crystal & space group & system & method & remark & result \\
\hline
monoclinic HfO2 & P2_1/c & Si_Hf-W_Hf complex, lowest-energy configuration for each charge state & DD-r²SCAN & not checked against measurements & min eig(Pij), elastic dipole tensor, q = +2, EF − E_VBM = 0 (positive for expansion) -23.0 eV; intermediate principal component of the defect elastic dipole in charge state +2, Fermi energy at the valence-band maximum, positive for a defect that expands the host -9.1 eV; largest principal value of the elastic dipole tensor in charge state +2 with the Fermi level at the VBM (positive for lattice expansion) -1.5 eV \\
4H-SiC & - & B_Si-Ga_Si complex, lowest-energy configuration for each charge state & r²SCAN & not checked against measurements & minimum principal component of the elastic dipole tensor for q = 0 (positive = expansive) -9.3 eV; middle principal value of the elastic dipole tensor Pij at q = 0 (positive = expands the crystal) 0.5 eV; largest principal value of the elastic dipole tensor in charge state 0 (positive for lattice expansion) 1.4 eV \\